Q: What does GLLB-SC give for rhombohedral Sn4S5Se3 in #160?
A: The mean electron mass is 0.35 m_e.